Computed values

Calculations on Cs2CuBrCl6 (No. 139) (+4.5% [001]/[100] shear strain) with r²SCAN yield an average electron effective mass of 0.42 m_0.
Calculations on Nb2Os3Sn2 (No. 160) with GGA-PBEsol yield a volume per atom of 17.6 A^3/atom.